Computed values

Compound	Symmetry	Case	Method	Result
ordered PbZr0.5Hf0.5O3	P4mm	-	SevenNet-0 (machine-learned potential)	lowest ω_opt(Γ) (< 0 if imaginary) -52.00 cm⁻¹
ZrRuPdSi2	I-4m2	-	PET-OMat-S (machine-learned potential)	lowest ω_opt(Γ) (< 0 if imaginary) 101.4 cm⁻¹
InTe	P63/mmc	-0.75% uniaxial strain along [11-20]	PBE+D3(BJ)	lowest ω_opt(Γ) (< 0 if imaginary) 16.84 cm⁻¹
ordered Hf0.5Zr0.5O2	P-4m2	(001) biaxial strain, ε∥ = -3%, ε⊥ = 0	DFT (PBEsol)	lowest ω_opt(Γ) (< 0 if imaginary) 137.9 cm⁻¹; one-third of the trace of the high-frequency dielectric tensor 5.390
YGaO3	R32	-	DFT (PBE)	lowest ω_opt(Γ) (< 0 if imaginary) 121.6 cm⁻¹
epsilon-FeSi	P213	+2% biaxial strain in the (111) plane, other dimensions held	DFT (PBEsol)	lowest ω_opt(Γ) (< 0 if imaginary) 200.5 cm⁻¹
ordered Sn0.5Si0.5O2	Cmmm	-	r2SCAN+rVV10	lowest ω_opt(Γ) (< 0 if imaginary) 144.2 cm⁻¹
cubic K3Sb	-	-	DFT (PBEsol)	lowest ω_opt(Γ) (< 0 if imaginary) 61.95 cm⁻¹